{"formula": "In2GaAlO6", "sg": "R3", "case": "neutral Ga-on-In antisite defect (site 1 of 2), 40-atom simulation cell, with respect to the elemental phases", "xc": "PBE+D3(BJ)", "remark": "doubtful: it includes the strain energy of another functional's geometry", "E_form [eV]": -0.62}
{"formula": "Ti3V2Si3", "sg": "P63/mcm", "case": "neutral Ti-on-vanadium antisite defect, 32-atom simulation cell, with respect to the elemental phases", "xc": "DFT-r2SCAN", "E_form [eV]": 0.00}
{"formula": "Cd4S3Se", "sg": "P3m1", "case": "neutral Se-on-S antisite defect (site 1 of 3), 32-atom simulation cell, with respect to the elemental phases", "xc": "PBE+D3", "remark": "doubtful: it includes the strain energy of another functional's geometry", "E_form [eV]": 0.20}
{"formula": "WRu3O8", "sg": "P2/m", "case": "neutral C interstitial, 24-atom simulation cell, with respect to the elemental phases", "xc": "DFT-PBE", "E_form [eV]": 3.39}